G0W0+BSE predicts that C4H4Br2 [P-1] has an Eb^exc of the direct-exciton ground state of 0.871 eV, an EX (lowest bright state) of 4.666 eV and a BSE refractive index at 589 nm of 1.810.
PBEsol gives AuCr2Ni [P4/mmm] (+2.4% strain applied along the [110] axis) an a-axis lattice constant of 3.661 Å, a c-axis length of 3.875 Å, a volumetric mass density of 11.50 g/cm³, a mean nearest-neighbour distance of 2.557 Å, a minimum distance from Cr to its nearest neighbors of 2.557 Å and a longest center-to-vertex distance in the Cr coordination polyhedron of 2.665 Å.
MS-B86bl predicts that AuBa4Pt2Zn [P-6m2] has a mean density of states in a window of roughly ±0.2 eV centred on EF of 0.702 states/eV per atom.
HSE06 predicts that Al2As3Ga2P [P3m1] (+1% strain applied along the [0001] axis) has a calculated smallest valence-to-conduction band gap at the same k-point of 1.905 eV, a hole eff. mass (directional harmonic avg.) of 0.231 m₀, a total energy per atom referenced to zero strain of 1.063 meV per atom and an axial stress under uniaxial loading (tensile positive) of 1.524 GPa.